An O atom (neighbours Zn at 1.91 Å (which has 4 O), Zn at 1.93 Å (4 O), Zn at 1.98 Å (4 O), Zn at 1.99 Å (4 O)) in amorphous In-Zn oxide (In:Zn = 1:3) (defect-free, quenched sample 7, 1 eV broadening, energy scale calibrated to ZnO's measured peak) was studied in r2SCAN with half a core hole (remark: not checked against measurements; a learned potential made the glass), where its O K-edge absorption intensity at the top of peak 1 of 3 (as a cross section) equals 1.16 Mb, its O K-edge XANES peak height (absolute cross section, 2nd of 3 peaks) equals 1.05 Mb and its peak absorption cross section σ<sub>peak</sub> at the oxygen K edge (3rd peak out of 3) equals 0.52 Mb.
Within r2SCAN with half a core hole, an O atom (neighbours Ga at 1.85 Å (which has 5 O), Zn at 1.92 Å (4 O), In at 2.22 Å (6 O)) in a-InGaZnO<sub>4</sub> cooled at a rate of 3 × 10¹² K/s (quenched sample no. 5, free of defects, convolved with a 1 eV broadening function, energies calibrated on the observed peak of ZnO) (remark: not checked against measurements; a learned potential made the glass) is found to have an O K-edge absorption intensity at the top of peak 1 of 3 (as a cross section) of 1.39 Mb, an O K-edge XANES peak height (absolute cross section, 2nd of 3 peaks) of 1.00 Mb and a peak absorption cross section σ<sub>peak</sub> at the oxygen K edge (3rd peak out of 3) of 0.51 Mb.
Within r2SCAN with half a core hole, an O atom (of a hydroxyl; neighbours In at 2.23 Å (which has 6 O), In at 2.30 Å (6 O), In at 2.48 Å (6 O); H at 0.974 Å; 0.97 Å from the defect) at interstitial H (charge +1; as a hydroxyl; nearest metals In at 2.6 Å, Zn at 2.7 Å, In at 2.8 Å, In at 2.8 Å and Ga at 2.9 Å) in amorphous In-Ga-Zn-O (In:Ga:Zn = 5:1:6) (1 eV smearing, energy calibration from the experimental ZnO peak position) (remark: not checked against measurements; a learned potential made the glass) is found to have an O K-edge absorption intensity at the top of peak 1 of 3 (as a cross section) of 0.91 Mb, an O K-edge XANES peak height (absolute cross section, 2nd of 3 peaks) of 0.88 Mb and a peak absorption cross section σ<sub>peak</sub> at the oxygen K edge (3rd peak out of 3) of 1.33 Mb.
An O atom (neighbours Ga at 1.94 Å (which has 3 O), Ga at 1.94 Å (5 O), In at 2.12 Å (6 O); 3.54 Å from the defect) at an O vacancy (charge 0; the missing O was bonded to 3 Ga; nearest metals Ga at 1.9 Å, Ga at 2.2 Å, Ga at 2.4 Å, Ga at 2.6 Å and Ga at 3.9 Å) in amorphous InGaO_x (In/Ga = 1/5) (1 eV smearing, energy calibration from the experimental ZnO peak position) was studied in r2SCAN with a full core hole (remark: not checked against measurements; a learned potential made the glass), where its O K-edge absorption intensity at the top of peak 1 of 3 (as a cross section) equals 0.86 Mb, its O K-edge XANES peak height (absolute cross section, 2nd of 3 peaks) equals 0.76 Mb and its peak absorption cross section σ<sub>peak</sub> at the oxygen K edge (3rd peak out of 3) equals 0.90 Mb.
An O atom (neighbours Zn at 1.95 Å (which has 4 O), Ga at 2.15 Å (5 O), In at 2.18 Å (6 O), In at 2.24 Å (6 O); 3.5 Å from the defect) at an O vacancy (charge 0; the missing O was bonded to 2 Ga and 1 Zn; nearest metals Ga at 1.3 Å, Zn at 1.9 Å, Ga at 2.7 Å, Zn at 2.8 Å and In at 3.4 Å) in amorphous In-Ga-Zn-O (In:Ga:Zn = 2:1:2) (1 eV smearing, energy calibration from the experimental ZnO peak position) was studied in LAK with a full core hole on r2SCAN geometries (remark: not checked against measurements; a learned potential made the glass; includes a lasting rearrangement of the glass), where its O K-edge absorption intensity at the top of peak 1 of 3 (as a cross section) equals 1.07 Mb, its O K-edge XANES peak height (absolute cross section, 2nd of 3 peaks) equals 0.71 Mb and its peak absorption cross section σ<sub>peak</sub> at the oxygen K edge (3rd peak out of 3) equals 0.63 Mb.
Within LAK with a full core hole on r2SCAN geometries, an O atom (neighbours Zn at 1.80 Å (which has 3 O), Ga at 1.89 Å (4 O), Zn at 1.99 Å (5 O), Zn at 2.16 Å (4 O); 3.59 Å from the defect) at an O vacancy (charge +2; the missing O was bonded to 1 Ga and 3 Zn; nearest metals Zn at 2.5 Å, Zn at 2.7 Å, Zn at 2.8 Å, Zn at 2.9 Å and Ga at 3.0 Å) in amorphous Ga-Zn oxide (Ga:Zn = 1:2) (1 eV broadening, energy scale calibrated to ZnO's measured peak) (remark: not checked against measurements; a learned potential made the glass; includes a lasting rearrangement of the glass) is found to have an O K-edge absorption intensity at the top of peak 1 of 2 (as a cross section) of 0.94 Mb and an O K-edge XANES peak height (absolute cross section, 2nd of 2 peaks) of 0.52 Mb.
Within r2SCAN with half a core hole, an O atom (neighbours Zn at 1.91 Å (which has 4 O), Zn at 1.96 Å (4 O), Zn at 2.00 Å (4 O), In at 2.18 Å (5 O)) in amorphous InZnO_x (In/Zn = 1/2) (quenched sample no. 1, free of defects, convolved with a 1 eV broadening function, energies calibrated on the observed peak of ZnO) (remark: not checked against measurements; a learned potential made the glass) is found to have an O K-edge absorption intensity at the top of peak 1 of 2 (as a cross section) of 1.20 Mb and an O K-edge XANES peak height (absolute cross section, 2nd of 2 peaks) of 0.46 Mb.
Within LAK with a full core hole on r2SCAN geometries, an O atom (neighbours In at 2.17 Å (which has 5 O), In at 2.20 Å (5 O), In at 2.29 Å (5 O), In at 2.45 Å (5 O); 2.4 Å from the defect) at an O vacancy (charge +2; the missing O was bonded to 3 In; nearest metals In at 2.5 Å, In at 2.6 Å, In at 2.6 Å, In at 3.4 Å and In at 3.4 Å) in amorphous InZnO_x (In/Zn = 5/1) (1 eV smearing, energy calibration from the experimental ZnO peak position) (remark: not checked against measurements; a learned potential made the glass) is found to have an O K-edge absorption intensity at the top of peak 1 of 3 (as a cross section) of 1.40 Mb, an O K-edge XANES peak height (absolute cross section, 2nd of 3 peaks) of 0.62 Mb and a peak absorption cross section σ<sub>peak</sub> at the oxygen K edge (3rd peak out of 3) of 0.36 Mb.